Calculated properties

CuPt2O4 (P42/mmc); DFT (r2SCAN); atomic volume: 11.8 A^3/atom
Hf2N2Se (P-3m1); DFT (PBE); atomic volume: 15.2 A^3/atom